Task: estimate the r²SCAN result for CaLaPd4Al2 intermetallic (P-6m2).
Answer: elastic shear modulus 29.1 GPa, Young's modulus (Y) 77.2 GPa, Poisson's ratio 0.33, mass density 6.78 g/cm^3, bulk modulus (K) 70.5 GPa and Ranganathan–Ostoja-Starzewski anisotropy index 0.34

Task: estimate the r2SCAN+U shifted to the HSE06 gap result for Ce2SF4 (R-3m).
Answer: photon energy at which the direct absorption coefficient reaches 1 μm⁻¹ 4.11 eV, calculated absorption onset relative to the band gap 0.00 eV, photon energy at which the direct absorption coefficient reaches 10 μm⁻¹ 5.87 eV, optical absorption coefficient for vertical transitions at a wavelength of 589 nm 0.00 per μm and theoretical maximum power conversion efficiency of a 0.5 μm thick solar cell from direct absorption 0.0 %

Q: What does r²SCAN give for 99Ru Mössbauer spectroscopy of Y2CoRuZn intermetallic (Imm2)?
A: The ruthenium isomer shift referenced to metallic ruthenium is 0.07 mm/s, the Ru quadrupole interaction eQV_zz is 0.63 mm/s, the electric field gradient Vzz at Ru is 8.18 ×10²¹ V/m² and the electric field gradient asymmetry η at the ruthenium nucleus is 0.48.

Task: estimate the r²SCAN result for the rubidium protactinium neptunium oxide Rb4PaNp3O12 (C2/m).
Answer: energy above the ground-state hull 43 meV atom⁻¹, atomization energy per atom 5.87 eV/atom, mass density 7.47 g/cm^3 and E_form (SOC) -3.077 eV/atom

Q: What does r²SCAN give for La4Y3 intermetallic (I4/mmm)?
A: The plasma energy is 3.02 eV, the rms Fermi velocity ⟨v_F²⟩^(1/2) is 3.47 ×10⁵ m/s, the ρλ is 19.7 ×10⁻¹⁶ Ω m², the lowest free-carrier plasma energy is 1.63 eV, the Drude plasma energy (maximum over directions) is 3.52 eV and the resistivity × MFP along the best axis is 14.7 ×10⁻¹⁶ Ω m².

Q: What does r²SCAN give for the calcium rhodium germanide Ca4RhGe (C2/c)?
A: The ρ × λ (worst axis) is 47.0 ×10⁻¹⁶ Ω m² and the degree of spin polarization of the current is 2 %.

Task: estimate the r2SCAN+rVV10 result for NbSeBr3 (P2/c).
Answer: E(VB) − E(VB−1) 0.04 eV

Q: What does r2SCAN+U give for PaCrSb2O8 (Cmmm)?
A: The chromium 3d density of states at the Fermi energy per eV per chromium atom is 0.047, the protactinium 6d density of states at the Fermi energy per eV per protactinium atom is 0.027, the protactinium 5f density of states at the Fermi energy per eV per protactinium atom is 0.23, the antimony 5s density of states at the Fermi energy per eV per antimony atom is 0.16, the antimony 5p density of states at the Fermi energy per eV per antimony atom is 0.008 and the oxygen 2p density of states at the Fermi energy per eV per oxygen atom is 0.045.

Q: What does HSE06 give for the bismuth ruthenium fluoride BiRuF6 (R-3)?
A: The calculated Eg^dir is 2.65 eV.

Q: What does r²SCAN give for the palladium hafnium antimonide Pd2HfSb (P63/mmc)?
A: The lightness in the CIE L*a*b* color space is 74, the a* (CIELAB colour) is -1, the b* (CIELAB color) is 5 and the metric chroma C*ab is 5.

Task: estimate the r2SCAN+rVV10 result for Tl2SrSnCl6 (R3).
Answer: Tl 6s orbital occupancy per atom 2.0, Tl 6s-band center vs. VBM (occupied states) -3.47 eV, Tl 6p orbital occupancy per atom 0.7, Sn 5s orbital occupancy per atom 1.9, Sn 5s-band center vs. VBM (occupied states) -4.27 eV and Sn 5p orbital occupancy per atom 1.3

Task: estimate the r2SCAN+rVV10 result for 1T-ZrTe2 (P-3m1).
Answer: ρ × λ (worst axis) 146 ×10⁻¹⁶ Ω m²

Q: What does r²SCAN give for Zn9Ga2Al intermetallic (P4/mmm)?
A: The ρ × λ (worst axis) is 7.55 ×10⁻¹⁶ Ω m².

Task: estimate the r²SCAN result for Mn3NiPd12 (P4/mmm).
Answer: volume per atom 14.7 Å³/atom

Task: estimate the r²SCAN result for ZrFe4In intermetallic (F-43m).
Answer: lightness in the CIE L*a*b* color space 80, a* (CIELAB colour) 3, b* (CIELAB color) 7 and metric chroma C*ab 7

Task: estimate the r2SCAN+U+rVV10 result for the sodium cadmium manganese bromide NaCd2MnBr8 (P2/m).
Answer: electron effective mass along [010] 5.8 m_0

Q: What does HSE06 give for the cesium rubidium manganese bromide Cs2RbMn2Br7 (I4/mmm)?
A: The calculated Eg^dir is 4.64 eV.

Q: What does r²SCAN give for the gold indium antimonide Au4InSb3 (Cmmm)?
A: The elastic tensor component C11 is 116 GPa, the elastic tensor component C12 is 46.7 GPa, the elastic tensor component C13 is 100 GPa, the elastic tensor component C22 is 167 GPa, the elastic tensor component C23 is 46.3 GPa and the elastic tensor component C33 is 119 GPa.

Q: What does r²SCAN give for ScZrPd3 intermetallic (C2/m)?
A: The lightness in the CIE L*a*b* color space is 70, the a* (CIELAB colour) is 5, the b* (CIELAB color) is -2 and the metric chroma C*ab is 6.

Task: estimate the r²SCAN result for orthorhombic Sn5Ti6.
Answer: largest sphere-integrated spin magnetisation 0.45 μB and energy of the lowest competing magnetic order relative to the lowest altermagnetic order -6.1 meV per magnetic atom

Task: estimate the r²SCAN result for Al2ZnAu2CuSc2 (P-4m2).
Answer: lightness in the CIE L*a*b* color space 78, a* (CIELAB colour) 3, b* (CIELAB color) 5 and metric chroma C*ab 6

Q: What does r2SCAN+rVV10 give for Y6SbSe5 (C2/m)?
A: The elastic tensor component C11 is 132 GPa, the elastic tensor component C12 is 46.4 GPa, the elastic tensor component C13 is 66.3 GPa, the elastic tensor component C22 is 133 GPa, the elastic tensor component C23 is 67.0 GPa and the elastic tensor component C33 is 112 GPa.

Task: estimate the r²SCAN result for YSc2Zn3 intermetallic (P4/mmm).
Answer: D(EF) 0.84 per eV per atom

Q: What does r²SCAN give for Mg3Ag2Au2 intermetallic (C2/m)?
A: The electric field gradient Vzz at Ag is -2.06 ×10²¹ V/m² and the electric field gradient asymmetry η at the silver nucleus is 0.12.

Task: estimate the r²SCAN result for the molybdenum nickel phosphide MoNiP (P-62m).
Answer: 400–700 nm absorption cross section per volume of a sphere in water in the small-particle limit 11 μm²/μm³ and 700–1350 nm absorption cross section per volume of a sphere in water in the small-particle limit 4.1 μm²/μm³

Q: What does r²SCAN give for the strontium lanthanum silicide SrLa2Si6 (P6/mmm)?
A: The real relative permittivity (n² − k²) at 633 nm is -10 and the imaginary relative permittivity (2nk) at 633 nm is 10.

Q: What does r²SCAN give for Sr3CaAl8 (P3m1)?
A: The 450 nm reflectance is 57 %, the 550 nm reflectance is 56 %, the 633 nm reflectance is 57 % and the 650 nm reflectance is 58 %.

Q: What does r2SCAN+rVV10 give for AgIn3Sn2Se8 (R3m)?
A: The ρ × λ (worst axis) is 83.9 ×10⁻¹⁶ Ω m².

Task: estimate the r²SCAN result for the magnesium uranium niobium nitride Mg2UNb3N6 (C2/m).
Answer: calculated band gap 0.00 eV

Task: estimate the r²SCAN result for CeNiAl intermetallic (P-62m).
Answer: elastic tensor component C11 141 GPa, elastic tensor component C12 46.0 GPa, elastic tensor component C13 93.5 GPa, elastic tensor component C33 163 GPa and elastic tensor component C44 54.2 GPa

Q: What does r²SCAN give for Rh2PdZn4 intermetallic (I4/mmm)?
A: The real relative permittivity (n² − k²) at 633 nm is -1.9 and the imaginary relative permittivity (2nk) at 633 nm is 21.

Q: What does r²SCAN give for YPd7 intermetallic (Fm-3m)?
A: The dNN(Pd–Pd) is 2.83 Å and the Y–Pd nearest-neighbor distance is 2.83 Å.